Simulation summary

crystal; symmetry; functional; result
InB5O8(OH)2; C2, #5; r2SCAN; elastic stiffness C46 -6.1 GPa
CuInSiS4; I-4, #82; r2SCAN; "elastic stiffness C11 68.9 GPa; elastic stiffness C12 27.0 GPa; elastic stiffness C13 42.3 GPa; elastic stiffness C33 68.0 GPa; elastic stiffness C44 36.3 GPa; elastic stiffness C66 26.0 GPa"